Simulation summary

According to r2SCAN+rVV10, a zero-bias junction of FE Hf0.5Zr0.5O2(001) (Pca2_1) with O-terminated RuO2(100) on both sides (8 cation planes thick, ordered alloy, rutile RuO2 strained to fit the film, abrupt single-domain model, polarization counted from cubic fluorite, with 1/2 O added and 1/2 H added for each outermost cation at its top interface, polarized toward the top interface, at the interface that the polarization points away from) (remark: not checked against measurements) has a Zr(film)–O(electrode) contacts per unit interface area of 5.0 per nm², a shortest Zr(film)–O(electrode) distance of 2.18 Å, an average contact length d_avg from zirconium in the film to oxygen in the electrode of 2.36 Å, a Zr(film)–Ru(electrode) contacts per unit interface area of 7.6 per nm², a shortest Zr(film)–Ru(electrode) distance of 2.97 Å and an average contact length d_avg from zirconium in the film to ruthenium in the electrode of 3.39 Å.